Simulation summary

F diffusion along the Ir Σ5(001) twist GB (fcc)
functional: RPBE
remark: the same calculation in r2SCAN missed its lab check
segregation energy from the Ir lattice interior, most stable bulk site as reference (negative = stable segregation): -1.46 eV